HSE06 (relaxed in HSE06) + transition-state theory with r²SCAN prefactors predicts that interstitial Cl in a non-crystalline In-Ga-Zn mixed oxide (In:Ga:Zn = 2:3:1 by moles of metal) (site mean) (remark: a learned potential made the glass; not checked against measurements; a lower hop is often missed; one hop doesn't show how mobile it is) has a log10 of the Cl hopping rate in s⁻¹ over the lowest barrier, charge state -1, at 100 °C of -2.4, a log10 of the Cl hopping rate in s⁻¹ over the lowest barrier, charge state -1, at 250 °C of 1.9 and a log10 of the Cl hopping rate in s⁻¹ over the lowest barrier, charge state -1, at 400 °C of 4.4.
DD-PBE0 + transition-state theory with r²SCAN prefactors predicts that an interstitial H2 molecule in amorphous Ga-Zn oxide (Ga:Zn = 1:5) (mean over sites beside voids) (remark: a learned potential made the glass; not checked against measurements) has a decimal logarithm of the lowest-barrier H2 hopping rate per second at 100 °C, charge 0 of 0.3, a decimal logarithm of the lowest-barrier H2 hopping rate per second at 250 °C, charge 0 of 3.7 and a decimal logarithm of the lowest-barrier H2 hopping rate per second at 400 °C, charge 0 of 5.5.
HSE06 (relaxed in HSE06) + transition-state theory with r²SCAN prefactors gives interstitial H in a non-crystalline In-Ga-Zn mixed oxide (In:Ga:Zn = 1:4:1 by moles of metal) (site mean) (remark: a learned potential made the glass; not checked against measurements; in r2SCAN it would probably ionise first at some sites; a larger cell would probably lower r2SCAN's barrier at some sites) a log10 rate constant (s⁻¹) at 100 °C for transfer of H from metal to oxygen forming OH, lowest-barrier path, charge state -1 of -2.5 and a log10 rate constant (s⁻¹) at 250 °C for transfer of H from metal to oxygen forming OH, lowest-barrier path, charge state -1 of 2.0.
r²SCAN + transition-state theory predicts that O2 as a molecular interstitial in an amorphous oxide with cation composition In:Ga = 1:2 (mean over sites beside voids) (remark: a learned potential made the glass; not checked against measurements; it may sooner change its charge at most sites; a lower hop is often missed; one hop doesn't show how mobile it is) has a decimal logarithm of the lowest-barrier O2 hopping rate per second at 100 °C, charge 0 of -9.2, a decimal logarithm of the lowest-barrier O2 hopping rate per second at 250 °C, charge 0 of -3.0 and a decimal logarithm of the lowest-barrier O2 hopping rate per second at 400 °C, charge 0 of 0.4.
r²SCAN + transition-state theory gives H at an interstitial site in amorphous In-Zn oxide (In:Zn = 2:1 at. ratio) (site mean) (remark: a learned potential made the glass; not checked against measurements; leaves out hops that are too fast for the theory, which lowers the mean) a lg(k/s⁻¹) of the lowest-barrier H⁺ hop to a different O at 400 °C, charge state +1 of 8.3.
HSE06 + transition-state theory with r²SCAN prefactors predicts that H at an interstitial site in amorphous In-Zn oxide (In:Zn = 1:5 at. ratio) (site mean) (remark: a learned potential made the glass; not checked against measurements; in r2SCAN it would probably ionise first at some sites; a larger cell would probably lower r2SCAN's barrier at some sites) has a log₁₀ Γ (Γ in s⁻¹), minimum-barrier H hop between metal sites, charge -1, T = 100 °C of 0.3.
DD-PBE0 + transition-state theory with r²SCAN prefactors predicts that the interstitial N2 molecule in InGaZnO4 (amorphous, 270 K/ps cooling) (mean over sites beside voids) (remark: a learned potential made the glass; not checked against measurements; a lower hop is often missed; one hop doesn't show how mobile it is) has a decimal logarithm of the lowest-barrier N2 hopping rate per second at 100 °C, charge 0 of -13.9, a decimal logarithm of the lowest-barrier N2 hopping rate per second at 250 °C, charge 0 of -6.4 and a decimal logarithm of the lowest-barrier N2 hopping rate per second at 400 °C, charge 0 of -2.3.
DD-PBE0 + transition-state theory with r²SCAN prefactors predicts that interstitial O in amorphous In-Ga-Zn oxide (In:Ga:Zn = 2:1:2) (mean over sites) (remark: a learned potential made the glass; not checked against measurements; it may sooner change its charge at most sites; a lower hop is often missed) has a log10 of the per-second rate at which the O–O bond moves to another pair of O by its lowest-barrier path, charge state 0, at 100 °C of -6.4, a log10 of the per-second rate at which the O–O bond moves to another pair of O by its lowest-barrier path, charge state 0, at 250 °C of -0.8 and a log10 of the per-second rate at which the O–O bond moves to another pair of O by its lowest-barrier path, charge state 0, at 400 °C of 2.3.
DD-PBE0 + transition-state theory with r²SCAN prefactors predicts that N2 as a molecular interstitial in an amorphous oxide with cation composition In:Zn = 1:2 (mean over sites beside voids) (remark: a learned potential made the glass; not checked against measurements; a lower hop is often missed; one hop doesn't show how mobile it is) has a decimal logarithm of the lowest-barrier N2 hopping rate per second at 100 °C, charge 0 of -9.7, a decimal logarithm of the lowest-barrier N2 hopping rate per second at 250 °C, charge 0 of -3.1 and a decimal logarithm of the lowest-barrier N2 hopping rate per second at 400 °C, charge 0 of 0.5.
r²SCAN + transition-state theory predicts that an O vacancy capturing one H in amorphous In-W-O (In:W = 14:1) (site mean) (remark: a learned potential made the glass; not checked against measurements; only 4 of 12 sites gave a value; in r2SCAN it would probably ionise first at some sites) has a log10 of the lowest-barrier hop's rate per second (charge +1, the O about the H rearrange, at 100 °C) of 7.7, a log10 of the lowest-barrier hop's rate per second (charge +1, the O about the H rearrange, at 250 °C) of 9.3 and a log10 of the lowest-barrier hop's rate per second (charge +1, the O about the H rearrange, at 400 °C) of 10.1.
HSE06 (relaxed in HSE06) + transition-state theory with r²SCAN prefactors predicts that amorphous indium zinc oxide (1:3 In:Zn) with one O replaced by F (site mean) (remark: a learned potential made the glass; not checked against measurements; a lower hop is often missed; one hop doesn't show how mobile it is) has a log10 of the F hopping rate in s⁻¹ over the lowest barrier, charge state +1, at 100 °C of -9.1, a log10 of the F hopping rate in s⁻¹ over the lowest barrier, charge state +1, at 250 °C of -2.8 and a log10 of the F hopping rate in s⁻¹ over the lowest barrier, charge state +1, at 400 °C of 0.7.
HISS + transition-state theory with r²SCAN prefactors gives an O vacancy occupied by a single H atom in amorphous In-Ga-Mg-O (In:Ga:Mg = 1:1:1) (site mean) (remark: a learned potential made the glass; not checked against measurements) a log10 rate constant (s⁻¹) at 100 °C for transfer of H from metal to oxygen forming OH, lowest-barrier path, charge state +1 of -3.2, a log10 rate constant (s⁻¹) at 250 °C for transfer of H from metal to oxygen forming OH, lowest-barrier path, charge state +1 of 1.5 and a log10 rate constant (s⁻¹) at 400 °C for transfer of H from metal to oxygen forming OH, lowest-barrier path, charge state +1 of 4.1.
HSE06 (relaxed in HSE06) + transition-state theory with r²SCAN prefactors predicts that amorphous gallium zinc oxide (1:1 Ga:Zn) with one O replaced by F (site mean) (remark: a learned potential made the glass; not checked against measurements; a lower hop is often missed; one hop doesn't show how mobile it is) has a log10 of the F hopping rate in s⁻¹ over the lowest barrier, charge state +1, at 100 °C of -7.9, a log10 of the F hopping rate in s⁻¹ over the lowest barrier, charge state +1, at 250 °C of -1.9 and a log10 of the F hopping rate in s⁻¹ over the lowest barrier, charge state +1, at 400 °C of 1.5.
HSE06 + transition-state theory with r²SCAN prefactors gives chlorine substituting for oxygen in amorphous indium gallium zinc oxide (In:Ga:Zn = 10:1:1) (site mean) (remark: a learned potential made the glass; not checked against measurements; a lower hop is often missed; one hop doesn't show how mobile it is) a log10 of the Cl hopping rate in s⁻¹ over the lowest barrier, charge state +1, at 100 °C of -8.8, a log10 of the Cl hopping rate in s⁻¹ over the lowest barrier, charge state +1, at 250 °C of -2.5 and a log10 of the Cl hopping rate in s⁻¹ over the lowest barrier, charge state +1, at 400 °C of 1.0.
HISS + transition-state theory with r²SCAN prefactors predicts that H2 as a molecular interstitial in an amorphous oxide with cation composition Ga:Zn = 5:1 (mean over sites beside voids) (remark: a learned potential made the glass; not checked against measurements) has a log10 rate constant (s⁻¹) for the lowest-barrier conversion of H2 into one metal-bound H and a hydroxyl, q = 0, T = 100 °C of -0.9.
HSE06 + transition-state theory with r²SCAN prefactors predicts that interstitial F in amorphous In-Ga-Zn oxide (In:Ga:Zn = 4:1:1) (mean over sites) (remark: a learned potential made the glass; not checked against measurements; a lower hop is often missed; one hop doesn't show how mobile it is) has a log10 of the F hopping rate in s⁻¹ over the lowest barrier, charge state -1, at 100 °C of -0.4, a log10 of the F hopping rate in s⁻¹ over the lowest barrier, charge state -1, at 250 °C of 3.4 and a log10 of the F hopping rate in s⁻¹ over the lowest barrier, charge state -1, at 400 °C of 5.5.
HSE06 (relaxed in HSE06) + transition-state theory with r²SCAN prefactors gives an extra H atom placed interstitially in amorphous In-Ga-Sn-Zn oxide with In:Ga:Sn:Zn = 2:1:1:2 (site mean) (remark: a learned potential made the glass; not checked against measurements; in r2SCAN it would probably ionise first at some sites) a log₁₀ Γ (Γ in s⁻¹), minimum-barrier H hop between metal sites, charge -1, T = 100 °C of 0.3, a log₁₀ Γ (Γ in s⁻¹), minimum-barrier H hop between metal sites, charge -1, T = 250 °C of 4.0 and a log₁₀ Γ (Γ in s⁻¹), minimum-barrier H hop between metal sites, charge -1, T = 400 °C of 6.1.
HSE06 + transition-state theory with r²SCAN prefactors gives an O vacancy holding one H in amorphous In-Ga-Zn oxide (In:Ga:Zn = 2:1:3) (mean over sites) (remark: a learned potential made the glass; not checked against measurements; in r2SCAN it would probably ionise first at some sites) a log₁₀ Γ (Γ in s⁻¹), minimum-barrier H hop between metal sites, charge +1, T = 400 °C of 0.1.
HSE06 + transition-state theory with r²SCAN prefactors gives an intact N2 molecule in the interstitial space of amorphous In–Ga–Zn oxide (In/Ga/Zn = 3/1/2) (mean over sites beside voids) (remark: a learned potential made the glass; not checked against measurements; a lower hop is often missed; one hop doesn't show how mobile it is) a decimal logarithm of the lowest-barrier N2 hopping rate per second at 100 °C, charge 0 of -10.5, a decimal logarithm of the lowest-barrier N2 hopping rate per second at 250 °C, charge 0 of -4.0 and a decimal logarithm of the lowest-barrier N2 hopping rate per second at 400 °C, charge 0 of -0.4.
HISS + transition-state theory with r²SCAN prefactors gives O at an interstitial site in amorphous In-Zn oxide (In:Zn = 5:1 at. ratio) (site mean) (remark: a learned potential made the glass; not checked against measurements; it may sooner change its charge at most sites; a lower hop is often missed) a log10 of the per-second rate at which the O–O bond moves to another pair of O by its lowest-barrier path, charge state 0, at 100 °C of -12.1, a log10 of the per-second rate at which the O–O bond moves to another pair of O by its lowest-barrier path, charge state 0, at 250 °C of -4.9 and a log10 of the per-second rate at which the O–O bond moves to another pair of O by its lowest-barrier path, charge state 0, at 400 °C of -0.9.
HISS + transition-state theory with r²SCAN prefactors predicts that interstitial H in amorphous In-Sn oxide (In:Sn = 1:1) (mean over sites) (remark: a learned potential made the glass; not checked against measurements; in r2SCAN it would probably ionise first at some sites; a larger cell would probably lower r2SCAN's barrier at some sites) has a log₁₀ Γ (Γ in s⁻¹), minimum-barrier H hop between metal sites, charge -1, T = 100 °C of 1.3, a log₁₀ Γ (Γ in s⁻¹), minimum-barrier H hop between metal sites, charge -1, T = 250 °C of 4.7 and a log₁₀ Γ (Γ in s⁻¹), minimum-barrier H hop between metal sites, charge -1, T = 400 °C of 6.6.
DD-PBE0 + transition-state theory with r²SCAN prefactors gives an O vacancy capturing one H in amorphous In-Sn-O (In:Sn = 9:1) (site mean) (remark: a learned potential made the glass; not checked against measurements; in r2SCAN it would probably ionise first at most sites) a log₁₀ Γ (Γ in s⁻¹), minimum-barrier H hop between metal sites, charge +1, T = 100 °C of -6.0, a log₁₀ Γ (Γ in s⁻¹), minimum-barrier H hop between metal sites, charge +1, T = 250 °C of -0.5 and a log₁₀ Γ (Γ in s⁻¹), minimum-barrier H hop between metal sites, charge +1, T = 400 °C of 2.5.
r²SCAN + transition-state theory gives oxygen vacancy (V_O) in amorphous indium gallium zinc oxide with In:Ga:Zn = 2:1:1 (site mean) (remark: a learned potential made the glass; not checked against measurements; leaves out hops that are too fast for the theory, which lowers the mean) a log₁₀ Γ_v (Γ_v in s⁻¹), minimum-barrier vacancy hop, charge +2, T = 250 °C of 7.1 and a log₁₀ Γ_v (Γ_v in s⁻¹), minimum-barrier vacancy hop, charge +2, T = 400 °C of 8.4.